First-principles data

formula & symmetry & method & average volume per atom [Å^3/atom] \\
\hline
cobalt osmium arsenide CoOs$_{3}$As$_{8}$ & No. 10 & DFT (r2SCAN) & 16.7 \\